{"compound": "trigonal Pb2H2O2ClBr", "space_group": "P3m1", "method": "hybrid DFT (HSE06)", "remark": "without LO-TO splitting", "top zone-centre optical mode [1/cm]": 3786}
{"compound": "triclinic indium bismuth tantalum oxide (InBiTa2O8)", "space_group": "P-1", "method": "hybrid DFT (HSE06)", "remark": "without LO-TO splitting", "top zone-centre optical mode [1/cm]": 887}
{"compound": "cubic thallium vanadium fluoride (Tl2VF6)", "space_group": "Fm-3m", "system": "[111] axis strained by +1.6%, remaining dimensions unchanged", "method": "MACE-MPA-0 (machine-learned potential)", "remark": "without LO-TO splitting", "top zone-centre optical mode [1/cm]": 575}
{"compound": "Hg2SSe", "space_group": "Pmn21", "method": "PET-OMat-S (machine-learned potential)", "remark": "without LO-TO splitting", "top zone-centre optical mode [1/cm]": 237}